Calculated properties

one cadmium atom on an unsupported 1T-PtS2 monolayer with two sulfur vacancies, one on each side, at the closest possible distance by HSE06+rVV10 on r²SCAN+rVV10 geometries (remark: the same calculation in r2SCAN+rVV10 missed its lab check; the empty opening is metastable) => depth of the deepest binding site below the free-atom energy (positive if bound) 1.61 eV, relative energy of the permeation transition state (reference: isolated atom) -0.13 eV, ΔE_min (ref. adatom on pristine sheet) -1.39 eV, energy change from an adatom on the pristine sheet to the transition state for crossing the sheet 0.09 eV
Al (Fm-3m), Co-N pair (Co on Al's site and interstitial N), 108-site supercell, pair distance 1.96 Å, no shared host neighbors, N coordinated to 3 Al by RPBE on rescaled r²SCAN geometries (remark: not checked against measurements) => pair binding energy (positive when binding is favorable) -0.512 eV
Mo (Im-3m), C-H pair (interstitial C and interstitial H), 108-site supercell, 2.43 Å apart, sharing 2 host neighbours, C beside 6 Mo, H beside 4 Mo by DFT (r2SCAN) (remark: not checked against measurements; the interaction reaches far, so further shells and periodic images may matter) => pair binding energy (positive when binding is favorable) -0.005 eV
one lead atom on an unsupported 1H-MoTe2 monolayer with a pair of tellurium vacancies stacked directly above one another in the two faces by rev-vdW-DF2 on r²SCAN+rVV10 geometries (remark: the same calculation in r2SCAN+rVV10 missed its lab check) => depth of the deepest binding site below the free-atom energy (positive if bound) 3.10 eV, relative energy of the permeation transition state (reference: isolated atom) -1.87 eV, ΔE_min (ref. adatom on pristine sheet) -1.96 eV, energy change from an adatom on the pristine sheet to the transition state for crossing the sheet -0.72 eV
single V atom on S-deficient freestanding monolayer GaS, one S atom removed from the top surface by HSE06+rVV10 on r²SCAN+rVV10 geometries (remark: the same calculation in r2SCAN+rVV10 missed its lab check) => depth of the deepest binding site below the free-atom energy (positive if bound) 3.53 eV, relative energy of the permeation transition state (reference: isolated atom) -0.95 eV, ΔE_min (ref. adatom on pristine sheet) -2.34 eV, energy change from an adatom on the pristine sheet to the transition state for crossing the sheet 0.23 eV
free-standing defect-free H-phase WSe2 monolayer with one Ti adatom, at 2% biaxial tensile strain by HSE06+rVV10 on r²SCAN+rVV10 geometries (remark: the same calculation in r2SCAN+rVV10 missed its lab check; at its deepest site the atom has taken the place of one W, which it pushed off) => depth of the deepest binding site below the free-atom energy (positive if bound) 2.91 eV
one Cd atom on free-standing monolayer 1T-PtSe2 with two Se vacancies, one in each face and as close as they can be by RPBE on r²SCAN+rVV10 geometries (remark: the same calculation in r2SCAN+rVV10 missed its lab check) => depth of the deepest binding site below the free-atom energy (positive if bound) 0.41 eV, relative energy of the permeation transition state (reference: isolated atom) 0.63 eV, ΔE_min (ref. adatom on pristine sheet) -0.81 eV, energy change from an adatom on the pristine sheet to the transition state for crossing the sheet 0.23 eV
Ni1 Si1 (Pnma), Ge-O pair (Ge on Si's site and O off-centre on a vacant Ni site), MnP structure, 96-atom host supercell by PBEsol on rescaled r²SCAN geometries (remark: not checked against measurements; may include binding to the vacancy beside O) => maximum binding energy among the configurations examined (attraction positive) 0.270 eV
single Cd atom on suspended single-layer 1T-SnS2 with one V_S in the top face by RPBE on r²SCAN+rVV10 geometries (remark: the same calculation in r2SCAN+rVV10 missed its lab check; a lower state that displaces an atom of the sheet isn't counted) => depth of the deepest binding site below the free-atom energy (positive if bound) 0.04 eV, ΔE_min (ref. adatom on pristine sheet) -0.65 eV
one Sr atom on free-standing monolayer 1H-WS2 with two neighbouring S vacancies in the upper face by HSE06+rVV10 on r²SCAN+rVV10 geometries (remark: the same calculation in r2SCAN+rVV10 missed its lab check) => depth of the deepest binding site below the free-atom energy (positive if bound) 4.03 eV, relative energy of the permeation transition state (reference: isolated atom) 5.02 eV, ΔE_min (ref. adatom on pristine sheet) -2.98 eV, energy change from an adatom on the pristine sheet to the transition state for crossing the sheet 6.07 eV
graphene (free-standing) with a divacancy whose 4 rim atoms are N instead of C, plus one C atom by rev-vdW-DF2 on r²SCAN+rVV10 geometries (remark: barely checked against measurements) => energy released on binding the free atom at its most stable site 5.64 eV, ΔE_trap at the deepest site (relative to a pristine-sheet adatom, negative if trapped) -4.30 eV
one Br atom on free-standing graphene with a four-atom hole (one C and its three neighbours) whose 6 rim atoms each carry one H by RPBE-D3(0) on r²SCAN+rVV10 geometries (remark: barely checked against measurements) => energy released on binding the free atom at its most stable site 1.40 eV, energy relative to ½ Br2, at its deepest site -0.29 eV, ΔE_trap at the deepest site (relative to a pristine-sheet adatom, negative if trapped) -0.60 eV